KICl2 in R-3m by HSE (remark: without LO-TO splitting) → highest optical phonon frequency at Γ 267 1/cm
AlBN2 in #115, -4.5% uniaxial strain along [100] by GGA-PBEsol → computed Eg (direct) 2.751 eV
BrI2 in #5 by r2SCAN+D3(BJ) → average volume per atom 40.6 A^3/atom
In3GaAl2N6 (indium gallium aluminum nitride) in #156, -2.4% biaxial strain in the (0001) plane by PET-OMAD-S (machine-learned potential) → lowest q = 0 optical phonon frequency ν_opt (minus sign if imaginary) 49.65 1/cm